DFT results

At the HSE12 level, the (11-20) surface of Cs2KI3 in P-3m1 (10.5 Å film) shows an electron affinity of 1.38 eV.
At the LDA level, a (100)-oriented surface of FePd3Cu in Cmcm, orthorhombic (thickness t = 3.9 Å) shows a magnetic moment of 0.86 μB per atom.
According to v2-sregTM, a (010)-oriented surface of AcLaS4 in Cm, monoclinic (thickness t = 7.7 Å) has a calculated band gap of 1.68 eV.
At the r2SCAN level, a (11-20)-oriented surface of CsLiSnCl6 in P312, trigonal (thickness t = 13.0 Å) shows an electron affinity of 4.71 eV.
According to SOGGA11, a neutral Zr vacancy (next to 2 Ge and 4 Si) in Zr3GeSi in C2/m, monoclinic (supercell size: 30 atoms) has a density of states within about 0.4 eV of the Fermi level of 0.729 states/eV per atom.
At the SCAN+rVV10 level, substitutional Ti on the vanadium site in V2Cl3Br3 in P-62m, hexagonal (Ti doping level: 16.7%) shows a density of states within about 0.4 eV of the Fermi level of 0.424 states/eV per atom, a spin polarisation near the Fermi level of 99.47 %, a net spin moment of the cell of 11 μB and a largest spin moment on one atom of 2.129 μB.
At the r2SCAN level, the (010) surface of TaW2Mo4 in Cm (4.7 Å film) shows a work function of 3.85 eV.
According to PET-OMat-S (machine-learned potential), a neutral Ni vacancy (4-fold site) in Pt2Ni3B2 in C2/m, monoclinic (35-atom supercell, referenced to the pure elements) has a formation energy of 0.84 eV.